LuAgSSe (R-3m) ((11-20) plane strained biaxially by +1.5%) was studied in DFT-PBEsol (remark: without LO-TO splitting), where its highest zone-center phonon frequency equals 300 cm⁻¹. NaCuS (P4/nmm) was studied in DFT-PBEsol, where its hole mass (harmonic mean over directions) equals 0.281 m_e, its shear modulus (Hill average) equals 28.67 GPa, its Young's modulus (Hill average) equals 73.08 GPa, its elastic constant C11 equals 109.3 GPa and its elastic constant C12 equals 21.50 GPa.